## silicon (Fd3̄m, no. 227), La_i at the core of the undissociated 60° dislocation, Burgers vector 1/2⟨110⟩, line along ⟨110⟩, glide plane (111), core structure: glide set, with a 5/7 ring and its core atoms paired along the line, one defect per 15.4 Å of line
HSE06 on r2SCAN geometries results
remark: the same calculation in r2SCAN missed its lab check
segregation energy to the dislocation with EF at VBM + 0.23 eV, sign chosen so that positive means attraction: 4.34 eV
segregation energy to the dislocation with EF at VBM + 0.73 eV, sign chosen so that positive means attraction: 4.11 eV

## silicon carbide (F4̄3m, no. 216), vanadium replacing silicon at the carbon core of the Lomer edge dislocation, Burgers vector 1/2⟨110⟩, line along ⟨110⟩, glide plane (001), core structure: 5/7 ring, one defect per 12.3 Å of line
dielectric-dependent r2SCAN hybrid on r2SCAN geometries results
remark: the same calculation in r2SCAN missed its lab check in Si; may be much too strong, as the cell's other dislocations add to the shear; the crystal between the cell's cores is strongly sheared
binding energy to the dislocation (positive = attractive) for a mid-gap Fermi level, charge state 0 at the core and +1 in the bulk: 1.03 eV

## indium phosphide (F4̄3m, no. 216), V_In defect at the 90° Shockley partial with In core, Burgers vector 1/6⟨112⟩, line along ⟨110⟩, glide plane (111), core structure: glide set, with the double-period reconstruction, one defect per 16.7 Å of line
HSE06 on r2SCAN geometries results
remark: the same calculation in r2SCAN missed its lab check in Si; includes the potential of a charged line, which depends on the cell; a neighbour fills the vacancy at the core or in the bulk
dislocation binding energy of the defect with charge +1, positive if attractive: 2.30 eV

## GaAs (F-43m), P on As's site at the Ga core of the 90° Shockley partial, Burgers vector 1/6⟨112⟩, line along ⟨110⟩, glide plane (111), core structure: glide set, with the double-period reconstruction, one defect per 16.0 Å of line
dielectric-dependent r2SCAN hybrid on r2SCAN geometries results
remark: the same calculation in r2SCAN missed its lab check in Si
dislocation binding energy of the defect with charge 0, positive if attractive: 0.10 eV

## AlN (P63mc), interstitial O at the threading mixed (a+c) dislocation, Burgers vector 1/3⟨11-23⟩, line along [0001], glide plane (1-100), lowest core structure found, one defect per 10.0 Å of line
r²SCAN results
remark: this method missed its lab check in Si; may not be converged with the cell's size
segregation energy to the dislocation with EF at VBM + 0.9 eV, sign chosen so that positive means attraction: 4.76 eV
segregation energy to the dislocation with EF at VBM + 3.58 eV, sign chosen so that positive means attraction: 5.66 eV